Calculated properties

ordered CuTa0.5Nb0.5O3 (C2/m, monoclinic) was studied in HSE06 hybrid DFT, where its frequency of the highest optical mode at Γ in the computed cell equals 938.6 cm-1 and its mixing energy relative to CuNbO3 and CuTaO3 in the C2/m structure equals 3.175 meV/atom. Within MACE-MPA-0 (machine-learned potential), lithium bisulfide (Ama2, orthorhombic) is found to have a frequency of the highest optical mode at Γ in the computed cell of 2626 cm-1. Within MACE-MPA-0 (machine-learned potential), Cr2LaSiGeC (P4mm, tetragonal) is found to have a frequency of the highest optical mode at Γ in the computed cell of 511.6 cm-1. Within rev-vdW-DF2, Pt3Cs2Se4 (Fmmm, orthorhombic) is found to have a frequency of the highest optical mode at Γ in the computed cell of 227.6 cm-1. Within r2SCAN meta-GGA, Cs4Ca4SbPAs2 (I4mm) is found to have a frequency of the highest optical mode at Γ in the computed cell of 248.7 cm-1 and a mixing energy relative to Cs2Ca2PAs and Cs2Ca2SbAs in the P4mm structure of 1.532 meV/atom. Within HSE06 hybrid DFT, Zn2HgCd3Te5Se (Cm, monoclinic) is found to have a frequency of the highest optical mode at Γ in the computed cell of 191.8 cm-1 and a mixing energy relative to Cd3HgZn2Te6 and Cd3HgZn2Se6 in the Cm structure of 8.102 meV/atom. CSbO3 (R-3m, rhombohedral) was studied in HSE06+D3, where its frequency of the highest optical mode at Γ in the computed cell equals 1560 cm-1. AlFe2Si (Fm-3m, cubic) was studied in MACE-MPA-0 (machine-learned potential), where its frequency of the highest optical mode at Γ in the computed cell equals 375.8 cm-1. ordered BSi1.5Ge0.5P (C2, monoclinic) was studied in DFT-LDA, where its frequency of the highest optical mode at Γ in the computed cell equals 769.9 cm-1 and its mixing energy relative to BSi2P and BGe2P in the I-42d structure equals 1.323 meV/atom. Within DFT-LDA, ordered K0.5Rb0.5AlS2 (Pm, monoclinic) is found to have a frequency of the highest optical mode at Γ in the computed cell of 540.8 cm-1. Ga2Ni2MgLa (C2/m, monoclinic) was studied in PET-OMat-S (machine-learned potential), where its frequency of the highest optical mode at Γ in the computed cell equals 299.7 cm-1. Within PET-MAD-S 1.6 (machine-learned potential), ScAuCu (P4/mmm) is found to have a frequency of the highest optical mode at Γ in the computed cell of 264.6 cm-1. Within rVV10, silicon(IV) selenide (P-3m1, trigonal) is found to have a frequency of the highest optical mode at Γ in the computed cell of 435.7 cm-1. CsRbZn2I6 (Cm) was studied in r2SCAN meta-GGA, where its frequency of the highest optical mode at Γ in the computed cell equals 195.5 cm-1 and its mixing energy relative to CsZnI3 and RbZnI3 in the Cmc21 structure equals 0.172 meV/atom. Within LC-ωPBE+SOC, Cs2CdSe2 (Ibam) is found to have a frequency of the highest optical mode at Γ in the computed cell of 199.9 cm-1. Within HISS, aluminium(II) oxide (I4/mmm, tetragonal) is found to have a frequency of the highest optical mode at Γ in the computed cell of 771.4 cm-1. NaLiBF5 (C2/c) was studied in r2SCAN meta-GGA, where its frequency of the highest optical mode at Γ in the computed cell equals 1082 cm-1. ordered Zr2Ni2Al0.5Ga0.5Sb (I-4, tetragonal) was studied in HSE06 hybrid DFT, where its frequency of the highest optical mode at Γ in the computed cell equals 327.6 cm-1 and its mixing energy relative to Zr2Ni2GaSb and Zr2Ni2AlSb in the I-42d structure equals 0.196 meV/atom. Within DFT (PBEsol), ordered CdSe0.5S0.5 (P-4m2, tetragonal) is found to have a frequency of the highest optical mode at Γ in the computed cell of 270.7 cm-1 and a mixing energy relative to CdS and CdSe in the F-43m structure of 5.752 meV/atom. Au4Sc (I4/m, tetragonal) was studied in PET-MAD-S 1.6 (machine-learned potential), where its frequency of the highest optical mode at Γ in the computed cell equals 211.5 cm-1. MoSr2H2 (Fmmm, orthorhombic) was studied in MACE-MPA-0 (machine-learned potential), where its frequency of the highest optical mode at Γ in the computed cell equals 952.4 cm-1. Tl2LaAcSeS3 (Pm, monoclinic) was studied in SG4, where its frequency of the highest optical mode at Γ in the computed cell equals 234.1 cm-1 and its mixing energy relative to AcLaTl2Se4 and AcLaTl2S4 in the P2/m structure equals -1.256 meV/atom. NaK3SiCN4 (Cm, monoclinic) was studied in DFT (PBEsol), where its frequency of the highest optical mode at Γ in the computed cell equals 1948 cm-1. Within PET-MAD-S 1.6 (machine-learned potential), Zn3AlP2 (C2/m, monoclinic) is found to have a frequency of the highest optical mode at Γ in the computed cell of 421.1 cm-1 and a mixing energy relative to Al2P and Zn2P in the P-3m1 structure of 5.256 meV/atom. MgCa2O3 (P-3m1, trigonal) was studied in r2SCAN meta-GGA, where its frequency of the highest optical mode at Γ in the computed cell equals 570.9 cm-1. Within DFT (PBEsol), AlMgAgTe3 (Cm, monoclinic) is found to have a frequency of the highest optical mode at Γ in the computed cell of 328.0 cm-1. Within PET-OMat-S (machine-learned potential), CrAuS2 (R-3m, rhombohedral) (-1% biaxial strain in the (10-10) plane) is found to have a frequency of the highest optical mode at Γ in the computed cell of 426.6 cm-1, a strain energy per atom of 2.643 meV/atom and an average of the two in-plane principal stresses (tension taken as positive) of -2.179 GPa. Within PET-OMAD-S (machine-learned potential), ordered ScNbSn0.5Ge0.5 (Imma, orthorhombic) is found to have a frequency of the highest optical mode at Γ in the computed cell of 260.5 cm-1. Within MACE-MPA-0 (machine-learned potential), CaLa2CoNi (Pm) is found to have a frequency of the highest optical mode at Γ in the computed cell of 152.9 cm-1 and a mixing energy relative to CaLa2Ni2 and CaLa2Co2 in the Cmmm structure of 6.171 meV/atom. Within r2SCAN meta-GGA, VLu2AsO8 (I-4m2, tetragonal) is found to have a frequency of the highest optical mode at Γ in the computed cell of 918.9 cm-1. ZnIn2SiTe4 (I-42m, tetragonal) was studied in DFT (PBEsol), where its frequency of the highest optical mode at Γ in the computed cell equals 327.6 cm-1. Within HSE06 hybrid DFT, Hg2MgSe3 (Cmc21, orthorhombic) is found to have a frequency of the highest optical mode at Γ in the computed cell of 274.7 cm-1.